- Ca3Ag2Al9 in C2/m: optB88-vdW mean density of states in a window of roughly ±0.4 eV centred on EF 0.271 states/eV per atom
- palladium nickel selenide Pd₃NiSe₆ in #146, neutral vacant Se site (Va_Se) (site 1 of 2), 30-atom simulation cell: DFT-HSE06 mean density of states in a window of roughly ±0.4 eV centred on EF 0.401 states/eV per atom
- Ti-Ta compound Ti₅Ta in #189, Mo at the Ta position (Mo_Ta), on 1 of 6 sublattice sites: DFT-HSE06 mean density of states in a window of roughly ±0.4 eV centred on EF 0.944 states/eV per atom
- Nb₂CN in #187: DFT-HSE06 mean density of states in a window of roughly ±0.4 eV centred on EF 0.324 states/eV per atom
- Hf-Nb-Mo compound HfNb₂Mo in #216, Zr at the Hf position (Zr_Hf), on 1 of 8 sublattice sites: DFT-r2SCAN mean density of states in a window of roughly ±0.4 eV centred on EF 1.344 states/eV per atom
- niobium molybdenum sulfide NbMo₃S₈, neutral vacant Mo site (Va_Mo) (site 2 of 3) in a sheet, 36-atom simulation cell: GFN1-xTB (tight binding) mean density of states in a window of roughly ±0.4 eV centred on EF 0.609 states/eV per atom
- Sc₃Sb₂Te in #12, As at the Sb position (As_Sb), on 1 of 10 sublattice sites: DFT-PBEsol mean density of states in a window of roughly ±0.4 eV centred on EF 0.396 states/eV per atom
- La-Ir-Rh-Hg compound La₂IrRh₂Hg in #12: r2SCAN+SOC mean density of states in a window of roughly ±0.4 eV centred on EF 0.646 states/eV per atom
- Ta-Nb-Mo-Mn compound TaNbMoMn in #99, Cr at the Mn position (Cr_Mn), on 1 of 8 sublattice sites: DFT-r2SCAN mean density of states in a window of roughly ±0.4 eV centred on EF 0.643 states/eV per atom
- Ni-Pd-Au-Sn compound Ni₈PdAuSn₂ in #2: DFT-r2SCAN mean density of states in a window of roughly ±0.4 eV centred on EF 1.268 states/eV per atom, energy of mixing ΔE_mix (reference states: Ni₄AuSn and Ni₄PdSn, both in space group C2/m) 1.627 meV/atom
- manganese nickel telluride MnNi₃Te₄ in #215: DFT (LDA) (remark: not the ground state) mean density of states in a window of roughly ±0.4 eV centred on EF 0.843 states/eV per atom, spin polarisation in the vicinity of the Fermi level 7.42 %, maximum local spin moment 3.202 Bohr magnetons
- FeRh2S4 in I41/amd, neutral C interstitial, 28-atom cell: mBEEF mean density of states in a window of roughly ±0.4 eV centred on EF 0.552 states/eV per atom
- calcium lanthanum sulfide CaLa₅S₈ in #82, neutral S self-interstitial (Sᵢ), 28-atom simulation cell: r2SCAN+SOC mean density of states in a window of roughly ±0.4 eV centred on EF 0.030 states/eV per atom
- W3Se2 in I4/mmm: r2SCAN+rVV10 mean density of states in a window of roughly ±0.4 eV centred on EF 0.676 states/eV per atom
- Pd-Ag compound PdAg in #187, neutral interstitial N atom (Nᵢ), 36-atom simulation cell: DFT-HSE06 mean density of states in a window of roughly ±0.4 eV centred on EF 0.311 states/eV per atom
- Nb-Co-Al compound NbCoAl₅ in #123: DFT-HSE06 mean density of states in a window of roughly ±0.4 eV centred on EF 0.368 states/eV per atom
- rock-salt hafnium(IV) carbide in #225, Pd at the Hf position (Pd_Hf), with 25% palladium: TPSS mean density of states in a window of roughly ±0.4 eV centred on EF 0.485 states/eV per atom
- hafnium niobium tungsten carbide HfNb₃WC₅ in #160: optB88-vdW mean density of states in a window of roughly ±0.4 eV centred on EF 0.338 states/eV per atom
- Sc-Ni-In-Sn compound Sc₈Ni₆InSn in #10: DFT-PBEsol mean density of states in a window of roughly ±0.4 eV centred on EF 0.694 states/eV per atom, modulus of rigidity (Hill average) 37.30 GPa, E_Hill 100.2 GPa, frequency of the highest optical mode at Γ in the computed cell 265.1 cm-1, Poisson's ratio νH in the Hill approximation 0.343, polycrystalline P-wave velocity 5.170 km s⁻¹
- W-Rh-Pt compound WRhPt₁₄ in #123, neutral W-on-Pt antisite (W_Pt) (site 2 of 5), 32-atom simulation cell: TPSS mean density of states in a window of roughly ±0.4 eV centred on EF 1.143 states/eV per atom
- iron tin carbide Fe₃SnC in #221, Sb at the Sn position (Sb_Sn), on 1 of 8 sublattice sites: DFT (LDA) mean density of states in a window of roughly ±0.4 eV centred on EF 1.109 states/eV per atom
- Y-Ru-In compound Y₂RuIn₃ in #194, neutral Ru self-interstitial (Ruᵢ), 36-atom simulation cell: DFT-r2SCAN mean density of states in a window of roughly ±0.4 eV centred on EF 0.525 states/eV per atom
- NiAgCu2 in P4/mmm: BLYP mean density of states in a window of roughly ±0.4 eV centred on EF 0.654 states/eV per atom
- Ru5NiAl6 in P4/mmm: AM05 mean density of states in a window of roughly ±0.4 eV centred on EF 0.650 states/eV per atom